At the DFT-r2SCAN level, the neutral point defect Ag$_\text{i}$ in tetragonal Au$_{12}$AgZn$_{3}$ [P4/mmm] (32-atom cell) shows a largest displacement of a host atom of 1.875 Å.
According to DFT-r2SCAN, orthorhombic Nb$_{3}$GaC [Cmcm] has a lattice constant a of 3.290 Å, a b-axis lattice constant of 10.73 Å and a c-axis length of 8.423 Å.
At the DFT-HSE06 level, the neutral point defect Vac$_\text{Cl}$ in orthorhombic Rb$_{2}$AgBr$_{3}$Cl [Amm2] (28-atom cell, from the pure elements) (remark: doubtful: it includes the strain energy of another functional's geometry) shows a defect formation energy of 0.62 eV.
According to DFT-HSE06, the neutral point defect Sb$_\text{Ni}$ (site 4 of 4) in tetragonal Ni$_{9}$Si$_{2}$Sb [P4/mmm] (48-atom cell) has a density of states N(E) averaged over approximately E$_{F}$ ± 0.4 eV of 0.397 states/eV per atom.
According to DFT-r2SCAN, the (010) facet of monoclinic Ga$_{4}$AlP$_{4}$Sb [Cm] (7.9 Å film) has a computed energy gap of 1.36 eV.
At the DFT-r2SCAN level, monoclinic V$_{2}$MnSn$_{5}$Si [C2] (remark: doubtful: it includes the strain energy of another functional's geometry) shows a heat of formation of 0.22 eV/atom.
According to DFT-PBEsol, Fe5Ge3 [P63/mcm] has a lattice constant a of 6.845 Å and a c-axis length of 4.746 Å.
At the DFT (LDA) level, the point defect Cd$_\text{Sc}$ in tetragonal Y$_{2}$ScRh$_{3}$ [P4/mmm] (1 in 4) shows a density of states N(E) averaged over approximately E$_{F}$ ± 0.4 eV of 0.447 states/eV per atom.
At the DFT-PBEsol level, the (100) facet of tetragonal SrRuRhSi$_{2}$ [I-4m2] (4.2 Å film) shows a work function Φ of 3.80 eV.
At the HISS level, the (110) surface of In2GeTe [I-42d] (6.8 Å film) shows a computed smallest direct gap of 1.189 eV.
According to DFT-HSE06, the (001) facet of orthorhombic FeZn$_{2}$ [Cmcm] (4.2 Å film) has a spin polarisation near the Fermi level of 19.05 % and a highest spin moment of any atom of 3.219 μB.
At the DFT-PBEsol level, the (010) facet of monoclinic MnFeS$_{3}$ [P2$_{1}$/m] (9.7 Å film) (remark: doubtful) shows a density of states N(E) averaged over approximately E$_{F}$ ± 0.2 eV of 0.581 states/eV per atom, a spin polarisation near the Fermi level of -36.03 % and a highest spin moment of any atom of 2.079 μB.